{"formula": "clean (100) surface of copper", "case": "reaction [C4H9S]* + Ru(EtCp)2 → EtCp* + [C4H9S]Ru(EtCp) (Ru(EtCp)2 = bis(ethylcyclopentadienyl)ruthenium) at a full inhibitor layer of butanethiol (bound by BuSH → C4H9S* + ½ H2; 5.9 per nm²), less one molecule per cell,, 1.01 nm² surface unit cell, gas-phase pressure of 10 Pa", "xc": "transition-state theory on rev-vdW-DF2//r2SCAN+rVV10", "remark": "not checked against measurements; a higher saddle may lie on the way; an inhibitor lifts off the surface, over an unknown barrier; crowded by its periodic images; from a constrained structure, not a true saddle; includes a rearrangement of the surface; the reference layer relaxed to a lower form; the top may be a constrained point on the way into the layer; with estimated vibrations", "base-10 logarithm of the unimolecular rate constant from the adsorbed state in s⁻¹ at 250 °C": -18.3}
{"formula": "β-Si3N4(0001) with 6.0 OH and 6.0 NH per nm², carrying the product of O-H* + Ru(EtCp)(NC4H4) → O-Ru(EtCp)* + pyrrole", "case": "H2 adsorbed, 1.50 nm² surface unit cell, gas-phase pressure of 10 Pa", "xc": "transition-state theory on ωB97M-V//r2SCAN+rVV10", "remark": "not checked against measurements; the slab has a lower form", "log10 θeq of the intact molecule at 250 °C, neglecting reactions": -5.3}
{"formula": "clean (101̄0) surface of ruthenium", "case": "MoCl5 adsorbed on a full inhibitor layer of aniline (bound by aniline → C6H6N* + ½ H2; 3.3 per nm²), less one molecule per cell,, supercell area of 0.92 nm²", "xc": "transition-state theory on optB88-vdW//r2SCAN+rVV10", "remark": "not checked against measurements; its electronic state is in doubt; r2SCAN+rVV10's magnetism here may be an artefact; with estimated vibrations", "activation energy of non-dissociative desorption at 400 °C (Arrhenius) [eV]": 2.89, "log10(k_des/s⁻¹) for molecular desorption at 250 °C": -9.1, "log10(k_des/s⁻¹) for molecular desorption at 400 °C": -2.8, "log10(k_des/s⁻¹) for molecular desorption at 550 °C": 1.1}
{"formula": "amorphous HfO2 with 6.7 OH per nm²", "case": "reaction O-H* + ZnEt2 → O-ZnEt* + C2H6 (ZnEt2 = diethylzinc) at a full inhibitor layer of (dimethylamino)trimethylsilane (bound by SiMe3(NMe2) + H* → SiC3H9* + C2H7N; 2.5 per nm²), 1.19 nm² cell, gas at 10 Pa", "xc": "transition-state theory on optB88-vdW//r2SCAN+rVV10", "remark": "not checked against measurements; one patch of a glass that a learned potential made; with estimated vibrations", "activation energy for reaction out of the adsorbed state from the Arrhenius equation at 250 °C [eV]": 0.57, "base-10 logarithm of the unimolecular rate constant from the adsorbed state in s⁻¹ at 250 °C": 5.6, "log10 of the rate constant of the reverse reaction in s⁻¹ at 250 °C": -5.1, "log10 of the first-order rate constant for desorption of the gaseous product in s⁻¹ at 250 °C": 12.9, "log10 of the reactive sticking probability at 250 °C": -5.7}
{"formula": "ZnO(0001) (wurtzite, hydroxylated, bridging OH 5.6/nm²)", "case": "MoO2Cl2 adsorbed on a full inhibitor layer of butanethiol (bound by BuSH + OH* → C4H9S* + H2O; 5.5 per nm²), less one molecule per cell,, supercell area of 1.44 nm²", "xc": "r2SCAN+rVV10", "remark": "it binds more strongly between the inhibitors; the polar slab has an unscreened field", "shortest Mo–H distance between the molecule and an inhibitor (Mo in the molecule, H in the inhibitor) [Å]": 3.16, "precursor Mo height relative to the top of the undisturbed layer (highest heavy atom) [Å]": 1.1, "Bader charge of the adsorbate [e]": -0.02}
{"formula": "bare TiN(100) surface", "case": "reaction [C7H8N]* + MoCl5 → Cl* + [C7H8N]MoCl4* at a full inhibitor layer of p-toluidine (bound by toluidine → C7H8N* + ½ H2; 5.6 per nm²), less one molecule per cell,, 1.78 nm² surface unit cell, gas-phase pressure of 10 Pa", "xc": "transition-state theory on optB88-vdW//r2SCAN+rVV10", "remark": "not checked against measurements; each molecule is taken to wait as the bound ion; from a constrained structure, not a true saddle; the adsorbed precursor is ionized, so this holds only at about one per cell; the top may be a constrained point on the way into the layer; the top of the way in, as none of the reaction's own was located; with estimated vibrations", "activation energy for reaction out of the adsorbed state from the Arrhenius equation at 400 °C [eV]": 2.16, "base-10 logarithm of the unimolecular rate constant from the adsorbed state in s⁻¹ at 400 °C": -5.0, "log10 of the site-normalized forward reaction rate in s⁻¹ at 400 °C, treating the reaction as irreversible": -8.7}
{"formula": "non-crystalline SiO₂ with 4.1 surface OH groups per square nanometer", "case": "reaction C2H6ClSi* + H2 → C2H7ClSi + H* at a full inhibitor layer of dichlorodimethylsilane (bound by SiMe2Cl2 + H* → SiC2H6Cl* + HCl; 2.8 per nm²), 1.45 nm² surface unit cell, gas-phase pressure of 10 Pa", "xc": "transition-state theory on rev-vdW-DF2//r2SCAN+rVV10", "remark": "r2SCAN+rVV10 missed its lab check on layers' densities and losses; one patch of a glass that a learned potential made; the loss may only thin the layer; the slab has a lower form", "log10 of the net rate per site in s⁻¹ at 150 °C, ignoring competing reactions": -27.2, "log10 of the net rate per site in s⁻¹ at 250 °C, ignoring competing reactions": -21.6, "log10 of the net rate per site in s⁻¹ at 350 °C, ignoring competing reactions": -17.8, "log10 of the net rate per site in s⁻¹ at 450 °C, ignoring competing reactions": -15.0}
{"formula": "Si(110), with one H on each top Si atom", "case": "Ge2H6 adsorbed, 1.25 nm² cell, gas at 10 Pa", "xc": "transition-state theory on optB88-vdW//r2SCAN+rVV10", "remark": "not checked against measurements", "log10 θeq of the intact molecule at 250 °C, neglecting reactions": -8.7}
{"formula": "bare Mo(110)", "case": "dicarbonyl(methylcyclopentadienyl)(nitrosyl)molybdenum adsorbed on a full inhibitor layer of aniline (bound by aniline → C6H6N* + ½ H2; 2.6 per nm²), 1.54 nm² cell", "xc": "transition-state theory on r2SCAN+rVV10", "remark": "not checked against measurements; with estimated vibrations", "activation energy of non-dissociative desorption at 250 °C (Arrhenius) [eV]": 0.64, "log10 A (s⁻¹), molecular desorption, 250 °C": 17.9, "log10(k_des/s⁻¹) for molecular desorption at 150 °C": 10.3, "log10(k_des/s⁻¹) for molecular desorption at 250 °C": 11.8, "log10(k_des/s⁻¹) for molecular desorption at 350 °C": 12.7}
{"formula": "clean (110) surface of tungsten", "case": "H2O adsorbed on a full inhibitor layer of CF3COOH (bound by CF3COOH → C2OF3* + O* + ½ H2; 3.4 per nm²), supercell area of 1.48 nm²", "xc": "transition-state theory on rev-vdW-DF2//r2SCAN+rVV10", "remark": "r2SCAN+rVV10 missed its lab check on layers' densities and losses", "activation energy of non-dissociative desorption at 250 °C (Arrhenius) [eV]": 0.67, "log10(k_des/s⁻¹) for molecular desorption at 150 °C": 8.1, "log10(k_des/s⁻¹) for molecular desorption at 250 °C": 9.7, "log10(k_des/s⁻¹) for molecular desorption at 350 °C": 10.7, "log10(k_des/s⁻¹) for molecular desorption at 450 °C": 11.4}
{"formula": "GaN(0001) with 75% of the surface Ga atoms bearing OH and 25% bearing H₂O", "case": "reaction O-H* + MoO2Cl2 → O-MoO2Cl* + HCl, 1.05 nm² surface unit cell, gas-phase pressure of 10 Pa", "xc": "transition-state theory on HSE06-D3(BJ)//r2SCAN+rVV10", "remark": "r2SCAN+rVV10 missed its lab check on sticking probabilities; a lower path may exist; includes a rearrangement of the surface; other bonds change too; the polar slab has an unscreened field; the slab has a lower form", "activation energy for reaction out of the adsorbed state from the Arrhenius equation at 250 °C [eV]": 0.98, "base-10 logarithm of the unimolecular rate constant from the adsorbed state in s⁻¹ at 250 °C": 3.2}
{"formula": "non-crystalline Al₂O₃ with 7.2 surface OH groups per square nanometer", "case": "bis(acetylacetonato)dioxomolybdenum adsorbed on a full inhibitor layer of acetylacetone (enol) (bound by Hacac + OH* → C5H7O2* + H2O; 3.6 per nm²), supercell area of 1.11 nm²", "xc": "r2SCAN+rVV10", "remark": "not checked against measurements; crowded by its periodic images; one patch of a glass that a learned potential made; the slab has a lower form", "non-dissociative adsorption energy (negative if bound) [eV]": -0.76}
{"formula": "bare C54-TiSi2(001)", "case": "reaction Hf(MeCp)2Me2 → Hf(MeCp)2Me* + Me* (Hf(MeCp)2Me2 = dimethylbis(methylcyclopentadienyl)hafnium), 1.57 nm² cell", "xc": "r2SCAN+rVV10", "remark": "this method missed its lab check on barriers; includes a rearrangement of the surface; the saddle may be that of another motion; the slab has a lower form", "activation energy Ea referenced to the adsorbed state [eV]": 0.57}